r2SCAN+rVV10 gives the (10-17) surface of GeSe2 in R-3m a γ<sub>surf</sub> of 0.1 J/m².